DFT results

amorphous In-Ga-Zn oxide (In:Ga:Zn = 4:2:3), O atom (bonded to 3 In and 1 Zn; 3.97 Å from the defect) at interstitial H (charge -1; as a hydroxyl; nearest metals Zn at 2.4 Å, In at 2.7 Å, In at 2.8 Å, In at 2.8 Å and Ga at 3.4 Å) by r2SCAN (remark: not checked against measurements; a learned potential made the glass; it may ionize in a larger cell; metals trap two of the electrons, and in HSE06 such forms are almost never as stable as charge +1; includes a lasting rearrangement of the glass; without the cell's charged background, about 0.2 eV higher per unit of positive charge; with the core hole its sign may differ) => O 1s binding energy shift without final-state effects, relative to the O average in the defect-free film 0.23 eV, initial-state ΔBE(O 1s) vs. the same atom without the defect -0.27 eV
hydroxylated α-Al2O3(0001), with 15.3 bridging OH per nm², surface O atom (bonded to 2 Al, and to Zr of the adsorbate; accepting an H bond from O; level with the adsorbate-free surface's top heavy atom) beside the adsorbed product of the step O-H* + Zr(NEtMe)4 → O-Zr(NEtMe)3* + HNEtMe, coverage 0.73 per nm² by PBEsol ΔSCF on r2SCAN+rVV10 geometries (remark: its lab check passed, but had no case like this; the product may have lower forms) => O 1s BE (vs. E_vac of the adsorbate-free surface, one-point calibration to experiment) 533.47 eV, O 1s chemical shift referenced to the substrate's own O 1s line -0.87 eV
wurtzite AlN (space group P63mc), Pd on Al's site, charge -2, spin 1/2, about Cs symmetry, nucleus: Pd with 4 N at 2.15 to 2.31 Å, part of the defect and with the most spin by r2SCAN on HSE06 geometries => integrated spin magnetization in the atom's Voronoi volume 0.662 electrons
amorphous indium-gallium oxide (2:1 In:Ga), In atom (bonded to 5 O; 3.22 Å from the defect) at interstitial H (charge -1; as a hydroxyl; nearest metals In at 2.8 Å, In at 2.8 Å, In at 3.0 Å, In at 3.0 Å and In at 3.2 Å) by HSE06 on r2SCAN geometries (remark: such values missed their lab check, which had only other elements; a learned potential made the glass; metals trap two of the electrons, and in HSE06 such forms are almost never as stable as charge +1; includes a lasting rearrangement of the glass) => quadrupole coupling constant C_Q of ¹¹⁵In -299 MHz
low-density a-InGaZnO4 (ρ = 4.75 g/cm³), O atom (bonded to 2 In and 1 Ga; 3.88 Å from the defect) at an O vacancy with one H 4.3 Å away (charge +1; as H on metal; the missing O was bonded to 2 In and 1 Ga; the metals nearest to the vacant site are Ga at 1.9 Å, In at 2.4 Å, In at 2.9 Å, Zn at 3.3 Å and Zn at 4.0 Å) by r2SCAN (remark: such values missed their lab check; a learned potential made the glass) => electric quadrupole coupling constant C_Q of the O-17 nucleus 3.16 MHz, electric field gradient asymmetry parameter 0.86
O interstitial near the amorphous Al2O3/amorphous InGaZn4O7 interface, 6.7 Å into amorphous InGaZn4O7 from interface 1, bonded to 2 O at charge +2 and to 1 Ga + 1 In + 2 Zn at charge -2 by HSE06 (remark: one site in one model; the glass itself may hold the carrier; this method missed its lab check) => (+2/0) charge transition level above the a-InGaZn4O7 VBM 0.88 eV, E_C − E_t (+2/0, a-InGaZn4O7) 1.60 eV, (+2/0) charge transition level above the a-Al2O3 VBM 0.54 eV, E_C − E_t (+2/0, a-Al2O3) 4.90 eV, (0/-2) charge transition level above the a-InGaZn4O7 VBM 1.54 eV, E_C − E_t (0/-2, a-InGaZn4O7) 0.93 eV
migration of Cl atoms through the bulk ruthenium lattice by RPBE (remark: the same calculation in r2SCAN missed its lab check) => energy of substitutional Cl relative to the lowest-energy Cl configuration there 0.00 eV, excess energy of the Cl_Ru–V_Ru defect complex over the most favorable Cl state there 1.21 eV, relative energy of the Cl interstitial or interstitialcy, referenced to the most stable Cl state there 3.00 eV
hydroxylated monoclinic HfO2(-111), with 2.3 terminal OH and 2.3 bridging OH per nm², C atom (bonded to 2 C and 2 Co) of intact adsorbed dicobalt hexacarbonyl tert-butylacetylene, coverage 0.76 per nm² by PBEsol ΔSCF on r2SCAN+rVV10 geometries (remark: its lab check passed, but had no case like this; less sure, as electrons probably drifted into a level that the hole pulls down) => C 1s BE (vs. E_vac of the adsorbate-free surface, one-point calibration to experiment) 290.33 eV
Ta2C (space group P-3m1), Mg migration by the vacancy mechanism, on Ta's site, paired with a vacancy of Ta by PBEsol on r2SCAN geometries (remark: the same calculation in r2SCAN missed its lab check) => E_a for diffusion at constant c_v 2.90 eV
Mo3Al (space group Pm-3n), vacancy-mediated migration of gallium, from substitutional Ga on the Mo sublattice plus an Mo vacancy, the most stable pair having Ga on an Al site by r2SCAN (remark: this method missed its lab check; an upper bound) => E_a for diffusion at constant c_v 2.21 eV
Si(111) terminated with one Cl per outermost Si atom, etch step (*Si)2SiCl2 + H(g) → (*Si)SiHCl2 + *Si• (H• breaking the Si-Si back bond; once the site has reacted with 1 Cl2), A = 1.15 nm² per surface cell by r2SCAN+rVV10 (remark: not checked against measurements; an adsorbed atom starts beneath the surface; includes the strain of a crowded layer) => reactant adsorption energy before reaction (negative means binding) -0.06 eV
clean GaSb(110) surface, neutral As atom on Sb's site, lateral cell area of 1.58 nm² by rev-vdW-DF2//r2SCAN+rVV10 (remark: r2SCAN+rVV10 missed its lab check) => energy change on moving the atom from the sixth layer to the top layer 0.11 eV, segregation energy, 6th atomic layer → 2nd atomic layer (negative = favourable) -0.02 eV, E_seg(6→3), negative = favourable 0.05 eV, energy change on moving the atom from the sixth to the fourth layer -0.01 eV
amorphous-phase Ga2O3, Ga atom (with a share of the trapped electrons; neighbours O at 1.89, 1.90 and 1.91 Å; nearest metal Ga at 2.43 Å; 1.56 Å from the defect) at an O vacancy (charge 0; the missing O was bonded to 3 Ga; nearest metals Ga at 1.4 Å, Ga at 1.6 Å, Ga at 2.3 Å, Ga at 3.1 Å and Ga at 3.6 Å) by HSE06 ΔSCF on r2SCAN geometries (remark: not checked against measurements; a learned potential made the glass) => Ga 2p chemical shift in binding energy, referenced to the average of all Ga sites in the defect-free film -0.39 eV
HfO2/SiO2 on strained Si0.75Ge0.25(001) with the in-plane lattice constant of Si, Ge atom (bonded to 3 Si at 2.40 to 2.48 Å; 2.0 Å from the defect's centre; 7.4 Å into the Si0.75Ge0.25 from the Si0.75Ge0.25/SiO2 interface at the channel's lower face) at a Si vacancy (charge -1; spin moment 1 μB; 7.3 Å into the Si0.75Ge0.25 from the Si0.75Ge0.25/SiO2 interface at the channel's upper face) in a stack by HSE06 ΔSCF (remark: atoms' shifts narrowly missed their lab check; one small model of the interface; the alloy is an ordered stand-in; the mean of any spin-split line) => Ge 2p core-level shift (CLS) from the mean binding energy inside the Si0.75Ge0.25 in the absence of the defect -0.97 eV
beta-ZrF4 (100), reaction Zr* + 4 F* + 4 CH3COOH(g) → Zr vacancy + Zr(CH3COO)4(g) + 4 HF(g) at a top Zr atom (originally bonded to 6 F), A = 1.54 nm² per surface cell by RPBE//r2SCAN+rVV10 (remark: r2SCAN+rVV10 missed its lab check on which materials etch) => overall energy of reaction per atom etched 2.19 eV
H at an interstitial site in amorphous Sn-Zn oxide (Sn:Zn = 1:2 at. ratio), Fermi energy at E_C, chemical potential set by ½H2 by HSE06 (relaxed in HSE06) (remark: a learned potential made the glass; the activation energy is too high, to judge by measurements on In-Ga-Zn oxides) => sample-to-sample σ of the lowest-site formation energy plus long-range migration barrier, q = +1 0.14 eV
monoclinic ZrO2 (space group P2_1/c), C_O center, oxygen site having 4 zirconium neighbours, mean distance 2.21 Å, excess of spin-up over spin-down worth 0 μB at charge 0 and 1 μB at charge -1, charge 0 relaxed to a metastable form by HISS (remark: one charge is never the lowest (negative U); a lower electronic state was found; the carrier changes its orbital on the way; one vibration describes it poorly; from an extrapolated curve; such barriers missed their lab check, and real ones can be far lower) => classical e⁻ capture barrier (CCD curve crossing, q_initial = 0) 0.14 eV
gas-phase dissociative ionization e⁻ + Co(CO)(NO)(NMe3) → Co(NO)(NMe3)⁺ + CO + 2 e⁻ by PBE0-D3(BJ)//ωB97X-D3(BJ) (remark: not checked against measurements; a ground state's spin is unsure) => thermochemical threshold at 0 K 7.35 eV
elementary step CH3CH(CH3)OH* → CH3CH(CH2)OH* + H* over Mo(110) in the presence of 1.7 adsorbed PhEt molecules per nm², 1.75 nm² cell, PhEt: ethylbenzene by rev-vdW-DF2 (remark: the search may have missed a lower arrangement of the layer) => d_TS(C-H), breaking bond 1.48 Å, ν‡ (magnitude of the imaginary frequency, fixed slab) 1079 cm-1, transition-state net Bader charge of the adsorbate -0.41 e, ZPE correction to E_a,fwd -0.16 eV
SiF4 on alpha-cristobalite SiO2(101) bearing 4.9 surface F per nm², intact molecule, surface coverage 0.61 nm^-2 by r2SCAN+rVV10 (remark: not checked against measurements) => adsorption energy, negative when adsorption is favourable -0.32 eV
product complex of the gas-phase ligand exchange Cu(iPr-amd) + SiH2I2 → CuI + SiH2IN(C(CH3)(NCH(CH3)2))(CH(CH3)2), singlet; iPr-amd: N,N'-diisopropylacetamidinate by ωB97X-D3(BJ) => Si–N distance (bond formed in the reaction) 1.80 Å, bond order (Mayer) of the Si–N bond formed on going from reactants to products 1.59
lithium and titanium co-doped GaN, rocksalt phase, at 2.08% and 4.17% of the cation sites, respectively, fully relaxed, single Ga45Ti2LiN48 SQS by LDA (remark: the same calculation in r2SCAN+rVV10 missed its lab check) => E − E_wz 765.5 meV per formula unit
reaction [Zn(H2O)6]²⁺ + C6H12NO4⁻ ⇌ [Zn(C6H12NO4)(H2O)2]⁺ + 4 H2O in aqueous solution, ligand, in any protonation state: bicinate by PBE0-D3(BJ)/SMD//B3LYP-D4 with no outer waters (remark: the same calculation in ωB97M-V/SMD missed its lab check; the method's mean absolute error on like measurements is 10.0 log units) => log K for binding at 25 °C 17.0
first transition state in the aqueous cleavage of the Si-H bond of Si(SiH3)2(OH)-H (a cluster model of silicon) by HF with H3O⁺, 3 further explicit waters, etchant at 1 mol/L, its parts already together, associative path; at this point: Si-F forms and 2 H transfers by B3LYP-D4/C-PCM => interatomic distance r(Si-H) for the bond to the departing group 1.475 Å, imaginary-mode frequency ν_i (magnitude) 166 cm-1, incipient Si–F bond length 2.328 Å, bond angle between the attacking and departing groups 78 degrees